First-principles data

- Ba2Ca4Sr3Mg3 (space group C2/m): DFT-HSE06 mean atomic volume 44 Å3/atom